Calculated properties

hybrid DFT (HSE06) gives BaRhNiGa₂ [I4̄m2, no. 119] (remark: without LO-TO splitting) a top optical phonon of 263 cm-1.

MS-B86bl gives Sc₃As₂S [Immm, no. 71] a density of states within about 0.2 eV of the Fermi level of 0.288 states/eV per atom.

DFT (PBEsol) gives RhAu [I41/amd] (on the lattice of RhPt) (remark: without LO-TO splitting) a top optical phonon of 237 cm-1.

PBEsol+SOC predicts that V₃Ge₂Sn [P3m1, no. 156] (remark: doubtful) has a density of states within about 0.4 eV of the Fermi level of 0.885 states/eV per atom, a largest spin moment on one atom of 2.598 μB and a largest orbital moment on one atom, in size of 0.063 μB.